Simulation summary

Task: estimate the r²SCAN result for a neutral Te vacancy in CaTe3O8 (C2/c) (site 8f at 0.22 0.09 0.86, Te-rich).
Answer: formation enthalpy 6.64 eV

Task: estimate the r²SCAN result for a neutral Nb vacancy in Ba5Nb4O15 (P-3m1) (site 2c at 0 0 0.32, Nb-rich).
Answer: formation enthalpy 12.06 eV

Q: What does r²SCAN give for a neutral Te vacancy in CuNbTe2 (P21/m) (site 2e at 0.99 0.25 0.71, Te-rich) (remark: ends as Cu on Te's site beside a vacancy of Cu)?
A: The formation enthalpy is 2.87 eV.

Q: What does r2SCAN+U give for a neutral Ca vacancy in Ca3Mn2O7 (Cmc21) (site 8b at 0.19 0.26 0.94, Ca-rich)?
A: The formation enthalpy is 9.59 eV.

Q: What does r2SCAN+U give for a neutral oxygen vacancy in triclinic V<sub>4</sub>SrO<sub>10</sub> (P-1, No. 2) (2i site at (0.08, 0.96, 0.84), O-rich conditions)?
A: The formation enthalpy is 3.03 eV.

Task: estimate the r2SCAN+U result for a neutral oxygen vacancy in orthorhombic V<sub>2</sub>MgO<sub>5</sub> (Cmcm, No. 63) (8f (0, 0.04, 0.63), under oxygen-rich growth conditions).
Answer: formation enthalpy 3.88 eV

Q: What does r²SCAN give for a neutral silver vacancy in tetragonal Ag<sub>2</sub>SrF<sub>8</sub> (I422, No. 97) (Ag-rich)?
A: The formation enthalpy is 6.36 eV.

Q: What does r²SCAN give for a neutral bismuth vacancy in monoclinic Ru<sub>2</sub>Bi<sub>5</sub>O<sub>12</sub> (C2/m, No. 12) (4i site at (0.31, 0, 0.15), Bi-rich conditions)?
A: The formation enthalpy is 3.89 eV.

Task: estimate the r²SCAN result for a neutral nitrogen vacancy in rhombohedral Zr<sub>8</sub>C<sub>5</sub>N<sub>3</sub> (R-3m, No. 166) (N-rich).
Answer: formation enthalpy 3.47 eV

Task: estimate the r²SCAN result for a neutral lanthanum vacancy in orthorhombic YLaO<sub>3</sub> (Imma, No. 74) (La-rich) (remark: Another defect let the crystal relax to a form that is 18 meV per atom lower, so the crystal is unstable at 0 K).
Answer: formation enthalpy 10.80 eV

Task: estimate the r²SCAN result for a neutral Ba vacancy in Ba2NiCuP2 (P-6m2) (Ba-rich).
Answer: formation enthalpy 2.99 eV

Task: estimate the r2SCAN+rVV10 result for a neutral Mg vacancy in Mg5Te4S (I-4m2) (site 4e at 0 0 0.39, Mg-rich).
Answer: formation enthalpy 4.22 eV

Q: What does r²SCAN give for a neutral Mo vacancy in MoRu3 (P-6m2) (Mo-rich)?
A: The formation enthalpy is 2.05 eV.

Q: What does r²SCAN give for a neutral Ni vacancy in γ′-Ni3Al (Pm-3m) (Ni-rich)?
A: The formation enthalpy is 1.87 eV.

Task: estimate the r²SCAN result for a neutral cadmium vacancy in tetragonal Cd<sub>2</sub>GeSiP<sub>4</sub> (I-4, No. 82) (Cd-rich chemical potential, lattice site 2c, frac. coords. [0, 0.5, 0.25]).
Answer: formation enthalpy 3.04 eV

Task: estimate the r2SCAN+rVV10 result for a neutral chlorine vacancy in monoclinic C<sub>2</sub>H<sub>6</sub>ClCuN<sub>7</sub> (P2<sub>1</sub>/c, No. 14) (Cl-rich).
Answer: formation enthalpy 2.61 eV

Q: What does r²SCAN give for a neutral S vacancy in Zn3P2S8 (P-4n2) (site 8i at 0.03 0.24 0.37, S-rich)?
A: The formation enthalpy is 1.51 eV.

Task: estimate the r²SCAN result for a neutral sulfur vacancy in joegoldsteinite (Cr<sub>2</sub>MnS<sub>4</sub>) (S-rich).
Answer: formation enthalpy 3.87 eV

Q: What does r²SCAN give for a neutral nickel vacancy in rhombohedral Ni<sub>2</sub>LaSi (R-3m, No. 166) (Ni-rich)?
A: The formation enthalpy is 1.12 eV.

Q: What does r2SCAN+rVV10 give for a neutral tellurium vacancy in cubic Cd<sub>8</sub>Te<sub>7</sub>Se (F-43m, No. 216) (lattice site 4a (0 0 0), μ_Te at the Te-rich limit)?
A: The formation enthalpy is 2.67 eV.

Q: What does r2SCAN+rVV10 give for a neutral cesium vacancy in triclinic NbLiCs<sub>2</sub>S<sub>4</sub> (P-1, No. 2) (2i site at (0.13, 0.2, 0.16), Cs-rich conditions)?
A: The formation enthalpy is 4.67 eV.

Task: estimate the r²SCAN result for a neutral germanium vacancy in yavapaiite-type BaGeP<sub>2</sub>O<sub>8</sub> (Ge-rich).
Answer: formation enthalpy 12.41 eV

Task: estimate the r2SCAN+rVV10 result for a neutral tellurium vacancy in orthorhombic In<sub>2</sub>Te (Cmcm, No. 63) (Te-rich).
Answer: formation enthalpy 1.76 eV

Task: estimate the r²SCAN result for a neutral arsenic vacancy in iridarsenite (IrAs<sub>2</sub>) (P2<sub>1</sub>/c, No. 14) (4e site (0.35, 0.63, 0.13), under As-rich conditions).
Answer: formation enthalpy 3.92 eV